An O atom (bonded to 2 In and 1 Ga; 3.17 Å from the defect) at an O vacancy holding one H (charge -1; as H on metal; the missing O was bonded to 2 In and 1 Zn; nearest metals In at 1.8 Å, In at 1.8 Å, Zn at 2.0 Å, Ga at 3.0 Å and Ga at 3.4 Å) in amorphous InGaZnO4 (cooled at 3 K/ps) was studied in LAK on r²SCAN geometries (remark: such values missed their lab check; a learned potential made the glass; metals trap two of the electrons, and in HSE06 such forms are almost never as stable as charge +1), where its ¹⁷O QCC (C_Q) equals 4.02 MHz.